DFT results

Crystal; Space group; Case; Theory; Remark; Result
Zn3BeAl8O16; P-4m2; -; a search for surface states (r2SCAN); may differ on a face or cut of like energy; "calculated part of the gap that surface states fill 0.83 eV; calculated reach of filled surface states into the gap 0.47 eV; calculated reach of empty surface states into the gap 0.35 eV"
CaScAl3O7; P21/c; -; a search for surface states (r2SCAN); -; "calculated part of the gap that surface states fill 0.59 eV; calculated reach of filled surface states into the gap 0.59 eV; calculated reach of empty surface states into the gap 0.00 eV"
CaGaAl3O7; C2; -; a search for surface states (r2SCAN); -; "calculated part of the gap that surface states fill 0.00 eV; calculated reach of filled surface states into the gap 0.00 eV; calculated reach of empty surface states into the gap 0.00 eV"
GaSiHS; Pnma; -; a search for surface states (r2SCAN); -; "calculated part of the gap that surface states fill 1.03 eV; calculated reach of filled surface states into the gap 0.82 eV; calculated reach of empty surface states into the gap 0.21 eV"
In2Se2S; I41md; -; a search for surface states (r2SCAN+rVV10); -; calculated part of the gap that surface states fill 1.82 eV
IrAsS; Pca21; -; a search for surface states (r2SCAN); -; "calculated part of the gap that surface states fill 0.55 eV; calculated reach of filled surface states into the gap 0.42 eV; calculated reach of empty surface states into the gap 0.13 eV"
Mg2CdZn2S5; Pm; -; a search for surface states (r2SCAN); may differ on a face or cut of like energy; "calculated part of the gap that surface states fill 0.24 eV; calculated reach of filled surface states into the gap 0.24 eV; calculated reach of empty surface states into the gap 0.00 eV"
In3Ga3As2Se6; Pm; -; a search for surface states (r2SCAN+rVV10); -; "calculated part of the gap that surface states fill 0.69 eV; calculated reach of filled surface states into the gap 0.69 eV; calculated reach of empty surface states into the gap 0.00 eV"
ZnSO4; Pnma; -; a search for surface states (r2SCAN); the crystal distorts in a learned potential; "calculated part of the gap that surface states fill 0.39 eV; calculated reach of filled surface states into the gap 0.39 eV; calculated reach of empty surface states into the gap 0.00 eV"
zinc-blende BeSe; F-43m; -; a search for surface states (r2SCAN); -; "calculated part of the gap that surface states fill 0.29 eV; calculated reach of filled surface states into the gap 0.00 eV; calculated reach of empty surface states into the gap 0.29 eV"
AlSi3C3N; Pmn21; -; a search for surface states (r2SCAN); may differ on a face or cut of like energy; "calculated part of the gap that surface states fill 0.00 eV; calculated reach of filled surface states into the gap 0.00 eV; calculated reach of empty surface states into the gap 0.00 eV"
MgBeTe2; Pna21; -; a search for surface states (r2SCAN+rVV10); may differ on a face or cut of like energy; "calculated part of the gap that surface states fill 0.03 eV; calculated reach of filled surface states into the gap 0.00 eV; calculated reach of empty surface states into the gap 0.03 eV"
LuYO3; R-3; -; a search for surface states (r2SCAN); -; "calculated part of the gap that surface states fill 1.10 eV; calculated reach of filled surface states into the gap 0.33 eV; calculated reach of empty surface states into the gap 0.77 eV"
In6As2Se5S; Pmm2; face: (0 1 0); a search for surface states (r2SCAN+rVV10); -; "calculated part of the gap that surface states fill 0.09 eV; calculated reach of filled surface states into the gap 0.00 eV; calculated reach of empty surface states into the gap 0.09 eV"
YAuO2; P63/mmc; -; a search for surface states (r2SCAN); -; "calculated part of the gap that surface states fill 0.15 eV; calculated reach of filled surface states into the gap 0.15 eV; calculated reach of empty surface states into the gap 0.00 eV"
zinc-blende AlP; F-43m; -; a search for surface states (r2SCAN); -; "calculated part of the gap that surface states fill 0.41 eV; calculated reach of filled surface states into the gap 0.00 eV; calculated reach of empty surface states into the gap 0.41 eV"
Cu2BeSiTeSe3; Pc; -; a search for surface states (r2SCAN); -; "calculated part of the gap that surface states fill 0.04 eV; calculated reach of filled surface states into the gap 0.00 eV; calculated reach of empty surface states into the gap 0.04 eV"
AgZnAlTe3; C2221; -; a search for surface states (r2SCAN+rVV10); may differ on a face or cut of like energy; "calculated part of the gap that surface states fill 0.00 eV; calculated reach of filled surface states into the gap 0.00 eV; calculated reach of empty surface states into the gap 0.00 eV"
BeB12N2; R-3m; -; a search for surface states (r2SCAN+rVV10); "may differ on a face or cut of like energy; the crystal distorts in a learned potential"; "calculated part of the gap that surface states fill 2.58 eV; calculated reach of filled surface states into the gap 0.68 eV; calculated reach of empty surface states into the gap 1.89 eV"
ZnHfN2; P3m1; -; a search for surface states (r2SCAN); -; "calculated part of the gap that surface states fill 0.21 eV; calculated reach of filled surface states into the gap 0.00 eV; calculated reach of empty surface states into the gap 0.21 eV"
GaAl3N4; Cmcm; -; a search for surface states (r2SCAN); -; "calculated part of the gap that surface states fill 0.51 eV; calculated reach of filled surface states into the gap 0.28 eV; calculated reach of empty surface states into the gap 0.23 eV"
LaInS2; R-3m; -; a search for surface states (r2SCAN); -; "calculated part of the gap that surface states fill 0.10 eV; calculated reach of filled surface states into the gap 0.00 eV; calculated reach of empty surface states into the gap 0.10 eV"